crystal, space group, case, theory, result
NaLiSe2, P-6m2, -, r²SCAN, E_form -0.98 eV per atom
Ni3PtGeSi, P3m1, -, PET-OMat-S (machine-learned potential), G_H 48.61 GPa; E_VRH 134.5 GPa; elastic stiffness constant C11 286.0 GPa; elastic stiffness constant C12 198.6 GPa; elastic stiffness constant C13 139.6 GPa; elastic stiffness constant C33 237.8 GPa
Co4GeSi3, Pm, -, PET-OMat-S (machine-learned potential), min. optical phonon freq. at Γ (imag. as negative) 146.3 1/cm
TiWRh3Co3, P-4m2, -, SevenNet-0 (machine-learned potential), E_form -0.31 eV per atom
HfZrO4 (HZO), P-4m2, +0.5% biaxial strain in the (001) plane, WC, V/N 11.1 Å³ per atom
OsNbLi2S6, R-3, at 4 GPa, GGA-PBEsol, N(E) within ~0.2 eV of E_F 0.682 states/eV per atom
B2 CoFe, Pm-3m, -, GGA-PBEsol, θ_D from the mean sound velocity 527.4 K
NaInO, P4/mmm, +1.2% biaxial strain in the (001) plane, PBE+rVV10L, calculated band gap E_g 0.00 eV